- oP10-CrB4 (101)/orthorhombic Pd3Te2 (010) interface: r²SCAN+rVV10 interfacial work of separation 2.47 J m⁻², shortest interfacial contact distance 2.16 Å, interfacial contact potential 0.43 eV